Simulation summary

Measurements on O2 Sn1 (P42/mnm) find a band gap of 3.5 eV (approximate). According to HSE06@PBE, O2 Sn1 (P6₄22) has a theoretical minimum direct band gap of 3.805 eV. At the PBE level, Co1 Fe1 Ni1 (P3m1) shows a lattice parameter a of 4.002 Å, a lattice constant c of 2.438 Å, a calculated density of 8.517 g/cm³ and a mean distance to the closest neighbouring atom of 2.410 Å. At the SevenNet-0+D3(BJ) (machine-learned potential) level, BiGaO3 (R-3) (remark: doubtful: it relaxed to a cell whose proportions differ from the given one's by over 8%; without LO-TO splitting) shows a highest optical phonon frequency at Γ of 605 cm-1. At the PBEsol level, a two-dimensional structure of Ag1 Bi1 Cl4 (uniaxial ε = +2% along the shortest lattice translation) shows an average electron effective mass of 0.52 mₑ. At the LDA level, Cd1 Cu2 O6 Sn3 (P4mm) ((001) plane strained biaxially by -2.25%) shows a DOS within ~0.4 eV of EF of 0.226 states/eV per atom and a highest spin magnetic moment among all atomic sites of 0.000 Bohr magnetons. According to LDA, a two-dimensional structure of Ga1 Se1 (ε = +1.5% along the shortest lattice translation, zero transverse strain) has an average electron effective mass of 0.14 mₑ. According to PBEsol, a two-dimensional structure of Ni1 O3 P1 (remark: not the ground state) has an ionization potential of 7.09 eV. According to PBEsol, trigonal K₂GeF₆ (+0.75% uniaxial strain parallel to [0001]) has a strain energy Es of -0.072 meV/atom and a stress along the uniaxial loading direction (positive for tension) of 0.298 GPa. According to GW (G0W0 from PBE), Be3 O4 Zn1 (Amm2) has a theoretical Eg of 5.91 eV. At the PBE level, Hf1 O6 Sn1 Zn2 (R3) ((0001) plane strained biaxially by -2%) shows a strain energy Es of 9.832 meV/atom and an average in-plane stress (σxx + σyy)/2 (tensile > 0) of -6.699 GPa. At the PBEsol level, BaTiPt4 (F-43m) shows a calculated density of 14.43 g/cm³, a mean distance to the closest neighbouring atom of 2.846 Å, a lattice parameter a of 7.632 Å and a mean bond length between the Ti site and its 16 nearest neighbours of 3.198 Å. According to PBEsol, Ga2 Mg1 S2 Se2 (C2) ((001) plane strained biaxially by +1.5%) has a mean atomic volume of 23.7 Å³/atom. According to PBE+D3(BJ), ordered MoS₁.₂₅Se₀.₇₅ (P3m1) ((0001) plane strained biaxially by +1.2%) (remark: doubtful: the gap is so narrow that the bands may be inverted) has a reciprocal of the direction-averaged inverse hole effective mass of 0.831 mₑ. According to LDA, Ga1 In1 Se1 Te1 (R3m) has a ΔHf of -0.39 eV per atom. According to PBE, Ge3 Ta5 (I4/mcm) has a mean atomic volume of 16.8 Å³/atom. At the r2SCAN level, YMn3Ta3Ge6 (P6mm) (remark: doubtful) shows a ΔHf of -0.29 eV per atom. According to PBE, Mg1 O5 Si1 Sn1 (Amm2) has an average electron effective mass of 0.34 mₑ. At the r2SCAN+D3(BJ) level, Cu1 O2 Sn1 (P4mm) (remark: doubtful: it relaxed to a cell whose proportions differ from the given one's by over 8%) shows a ΔHf of -0.90 eV per atom. According to LDA, Pb3HfTi2O9 (Cmmm) has a mean atomic volume of 12.4 Å³/atom. At the PBE level, Sn4GeSeTe4 (R3m) (at 1.5 GPa) shows a theoretical minimum direct band gap of 0.243 eV. According to PBE, ordered MoSe₀.₇₅Te₁.₂₅ (Pm) (remark: doubtful: it includes the strain energy of another functional's geometry) has a ΔHf of -0.31 eV per atom. At the PBEsol level, Pb1 S3 Si1 (R3c) (+1% uniaxial strain parallel to [0001]) shows a lattice parameter a of 6.583 Å, a lattice constant c of 21.47 Å, a calculated density of 4.098 g/cm³, a mean distance to the closest neighbouring atom of 2.216 Å, a distance from sulfur to the closest atom in its first coordination shell of 2.047 Å and a maximum first-shell S–neighbour separation r_max of 2.047 Å. At the PET-OMAD-S (machine-learned potential) level, Mg1 Na1 O4 V1 (Cmcm) shows a mean atomic volume of 11.9 Å³/atom. According to PBEsol, ordered Na₀.₅Li₀.₅S (P6₃/mmc) ((0001) plane strained biaxially by -1.5%) has a reciprocal of the direction-averaged inverse hole effective mass of 0.680 mₑ, a strain energy Es of 2.276 meV/atom and an average in-plane stress (σxx + σyy)/2 (tensile > 0) of -1.208 GPa.